{"compound": "SbSe2", "space_group": "C2/m", "system": "nanosheet, 4-layer stack", "method": "r²SCAN+D3(BJ)", "electron affinity [eV]": 3.96}